Simulation summary

Zr14O3N13 (Pm) was studied in r2SCAN meta-GGA, where its formation energy from the elements equals -2.1 eV atom⁻¹.
Nb2Ag2Hg7Pb5S4 (P-3m1) was studied in r2SCAN meta-GGA, where its formation energy from the elements equals -0.4 eV atom⁻¹.